Calculated properties

TiMnPt2Ga2 in P-3m1, #164 by r2SCAN => volume-specific absorption cross-section σ_abs/V of a small sphere in H₂O (400–700 nm) 17 μm²/μm³, volume-specific absorption cross-section σ_abs/V of a small sphere in H₂O (700–1350 nm) 6.3 μm²/μm³